DFT results

1. BaO₈Cl₂ (Fddd), oxygen-site fluorine (F_O) (2-fold site), 1 in 32: PBEsol total spin magnetic moment of the cell 1 μB, maximum site-projected spin moment 0.292 μB
2. SrCaSn (P31m), neutral Sn vacancy (next to 6 Ca and 3 Sr), 27-atom cell: PBEsol (remark: doubtful) total spin magnetic moment of the cell 0.489 μB, maximum site-projected spin moment 0.008 μB